Computed values

Ti3Nb3Al10 (Cmmm), Zr substituting for Nb (next to 12 Al), 1 in 6 / r2SCAN meta-GGA / electronic DOS in a window of about ±0.4 eV centered on the Fermi energy 0.491 states/eV per atom
Fr2CuF6 (Fm-3m), Ag(Cu), 1 out of 4 / DFT (PBEsol) / electronic DOS in a window of about ±0.4 eV centered on the Fermi energy 0.368 states/eV per atom / spin polarization around the Fermi energy 64.72 % / net spin magnetization integrated over the cell 4 μ_B / largest local spin magnetic moment μ_spin 0.574 μ_B
Sc5As4S (I4/m), Sb(As), 1 out of 16 / mBEEF / electronic DOS in a window of about ±0.4 eV centered on the Fermi energy 0.240 states/eV per atom
TaW4S9Te (R3m), neutral Vac(S) (site 6 of 9), 45 atoms per supercell / r²SCAN+rVV10 / electronic DOS in a window of about ±0.4 eV centered on the Fermi energy 0.102 states/eV per atom
Ni9Hf7Ti2 (Cm) / r2SCAN meta-GGA / electronic DOS in a window of about ±0.4 eV centered on the Fermi energy 0.897 states/eV per atom
BaPtBi (P-6m2), La(Ba), 1 out of 8 / r2SCAN meta-GGA / electronic DOS in a window of about ±0.4 eV centered on the Fermi energy 0.569 states/eV per atom
MgNb2C (Cm) / DFT (PBEsol) (remark: doubtful: it relaxed to a cell whose proportions differ from the given one's by over 8%) / electronic DOS in a window of about ±0.4 eV centered on the Fermi energy 0.616 states/eV per atom / isotropic shear modulus μ (Hill approximation) 73.40 GPa / VRH Young's modulus 185.3 GPa / elastic stiffness constant C11 254.8 GPa / elastic stiffness constant C12 104.7 GPa / elastic stiffness constant C13 65.32 GPa
Fe3Ni (R-3m) / rVV10 / electronic DOS in a window of about ±0.4 eV centered on the Fermi energy 1.019 states/eV per atom / spin polarization around the Fermi energy -36.37 % / largest local spin magnetic moment μ_spin 2.509 μ_B
Ca2GaBi4 (I4/mmm), neutral Bi(Ca), 28 atoms per supercell / HSE06 hybrid DFT / electronic DOS in a window of about ±0.4 eV centered on the Fermi energy 0.362 states/eV per atom
Fe5Co (P4/mmm) / mBEEF / electronic DOS in a window of about ±0.4 eV centered on the Fermi energy 0.655 states/eV per atom / spin polarization around the Fermi energy -26.81 % / largest local spin magnetic moment μ_spin 2.728 μ_B
Sr2Pd4CuSn3 (P-4m2), Pt(Pd) (site 1 of 3), 1 out of 16 / r²SCAN+D3(BJ)-ATM / electronic DOS in a window of about ±0.4 eV centered on the Fermi energy 0.486 states/eV per atom
Sn4S5Te3 (P3m1), neutral S interstitial, 36-atom cell / HSE06+D3(BJ) / electronic DOS in a window of about ±0.4 eV centered on the Fermi energy 0.168 states/eV per atom
TaNbC2 (P-6m2), Cr(Nb), 1 out of 8 / HSE06 hybrid DFT / electronic DOS in a window of about ±0.4 eV centered on the Fermi energy 0.279 states/eV per atom / spin polarization around the Fermi energy 5.95 % / largest local spin magnetic moment μ_spin 2.933 μ_B
Ni3CuAl4 (Pmmm), Ga(Al) (next to 8 Ni), 1 out of 16 / HSE06 hybrid DFT / electronic DOS in a window of about ±0.4 eV centered on the Fermi energy 0.246 states/eV per atom
Y3Rh2NiIn3 (P31m), Sc(Y), 1 out of 9 / BEEF-vdW / electronic DOS in a window of about ±0.4 eV centered on the Fermi energy 0.660 states/eV per atom
Ca2AgSi3 (Fmmm), Sn substituting for Si (site 2 of 2), 1 in 12 / HISS / electronic DOS in a window of about ±0.4 eV centered on the Fermi energy 0.132 states/eV per atom